With r2SCAN+rVV10, we obtain for the tin chloride Sn3Cl8 in P21/c a cell volume per atom of 27.0 Å³ per atom.
With r²SCAN, we obtain for BaZn intermetallic in P63/mmc a unit-cell edge length a of 4.690 angstrom, a c of 16.85 angstrom, a ρ of 4.193 g cm⁻³, a mean nearest-neighbour distance of 3.061 angstrom and a minimum atomic pair distance r_min of 2.708 angstrom.
Calculations on Mg8Ag8Zn15Ga in I-4m2 with r2SCAN+SOC yield a near-Fermi-level density of states (DOS, window half-width ≈ 0.4 eV) of 0.262 states/eV per atom.
With HSE, we obtain for the cesium sodium scandium hydride Cs2NaScH6 in Fm-3m a ΔEf of -0.34 eV/atom.
Calculations on the scandium indium oxide Sc3InO in R-3m with GGA-PBEsol yield a near-Fermi-level density of states (DOS, window half-width ≈ 0.4 eV) of 0.678 states/eV per atom.
With CAM-B3LYP, we obtain for Ag2CdGeS4 in Pmn21 an optical absorption threshold at 10 per micron of 5.080 eV, a R at 589 nm of 13.09 %, a n(589 nm) of 2.134, an optical extinction coefficient at a wavelength of 589 nm of 0.000, a n(193 nm) of 2.723 and an optical extinction coefficient at a wavelength of 193 nm of 0.422.
With r²SCAN, we obtain for the (010) surface of Sn3GeSe4 in P2/c (16.6 Å film) a calculated band-gap energy of 0.46 eV.
With GGA-PBEsol, we obtain for the radium zirconium oxide Ra2ZrO4 in I4/mmm a calculated minimum direct band gap of 3.163 eV.
With HSE, we obtain for a (100) slab of magnesium palladium arsenide Mg2Pd3As2 in C2/m (film 9.5 angstroms in thickness) a work function φ of 4.64 eV.
With HSE, we obtain for Hf substituting for Zr (8-fold site) in Zr5Ge3N in P63/mcm (3.33% Hf) a near-Fermi-level density of states (DOS, window half-width ≈ 0.4 eV) of 0.333 states/eV per atom.
With optB88-vdW, we obtain for a neutral Ge vacancy (site 4 of 4) in SnGe4 in C2/m (30-atom cell, Sn-rich) (remark: doubtful: it includes the strain energy of another functional's geometry) an E_f of 1.66 eV.
With HSE, we obtain for Ti substituting for Hf in HfRuNiZn intermetallic in Pmmm (with 12.5% titanium) a near-Fermi-level density of states (DOS, window half-width ≈ 0.4 eV) of 0.175 states/eV per atom.
Calculations on W substituting for Cd in cadmium arsenide CdAs2 in I4122 (substituted fraction x = 1/8) with BLYP (remark: doubtful: the moment doesn't fit the electron count, so bands are partly filled on this k-mesh) yield a total magnetic moment per cell of 1.48 Bohr magnetons and a maximum atom-resolved spin moment of 1.039 Bohr magnetons.
With MS-B86bl, we obtain for the lithium copper titanium telluride LiCu3TiTe4 in P-43m an optical absorption threshold at 10 per micron of 1.714 eV, a R at 589 nm of 46.12 %, a n(589 nm) of 3.780, an optical extinction coefficient at a wavelength of 589 nm of 2.283, a n(193 nm) of 1.971 and an optical extinction coefficient at a wavelength of 193 nm of 1.882.
Calculations on the (100) surface of HfPd5Cu2 in I4/mmm (6.0 Å film) with r²SCAN yield a work function φ of 4.70 eV.
With HSE, we obtain for a (100)-cut slab of ZrAgAl intermetallic (~11 Å thick) a work function φ of 3.74 eV.
Calculations on the hafnium zirconium nitride HfZr5N5 in C2/m with PET-OMat-S (machine-learned potential) yield a cell volume per atom of 13.2 Å³ per atom.
Calculations on a (110) slab of PtAg5 intermetallic in P4/mmm (film 4.0 angstroms in thickness) with EAM (force field) yield a surface energy γ of 1.23 J/m².
Calculations on Nb substituting for Ge in MgGeP2 in I-42d (1 in 8) with r²SCAN yield a total magnetic moment per cell of 0.994 Bohr magnetons and a maximum atom-resolved spin moment of 0.604 Bohr magnetons.
With GGA-PBEsol, we obtain for a (10-10)-cut slab of yttrium platinum zinc silicide Y3PtZn3Si2 (thickness ≈ 12 Å, indices referred to the ordered cell, Lu substituted for the outermost Y) a mean nearest-neighbour distance of 2.659 angstrom, a thickness excluding van der Waals radii of 10.46 angstrom and a separation between a replacement atom and the closest atom in the rest of the thin film of 2.684 angstrom.
Calculations on Sb substituting for Se (site 6 of 8) in a sheet of HfPt4S2Se8 (substituted fraction x = 1/16) with PET-MAD-S 1.6 (machine-learned potential) (remark: doubtful: the cells may differ in a second way, such as a distortion that only some of them made, so their differences needn't come from the stated change) yield a substitutional energy of 0.41 eV.
Calculations on a (110) slab of MgFeIr2 intermetallic in Fm-3m (film 8.5 angstroms in thickness) with rVV10 yield a near-Fermi-level density of states (DOS, window half-width ≈ 0.2 eV) of 0.985 states/eV per atom, a spin polarisation near the Fermi level of 10.80 %, a maximum atom-resolved spin moment of 2.964 Bohr magnetons, a MCA energy (positive for easy-axis anisotropy) of 1.166 meV/atom, a MCA energy per film area (positive: easy axis, negative: easy plane) of 11.21 mJ/m² and an element-resolved orbital moment for the most magnetic element of 0.146 Bohr magnetons.
Calculations on famatinite-type InGa3P4 in I-42m with GGA-PBEsol yield a calculated max. energy gap near EF of 1.324 eV and a calculated HOMO-LUMO energy gap ΔEHL of 1.324 eV.
With r²SCAN, we obtain for Cd substituting for Ga in ScRu2Ga2 intermetallic in P4/mbm (substituted fraction x = 1/12) a substitutional energy of 1.49 eV.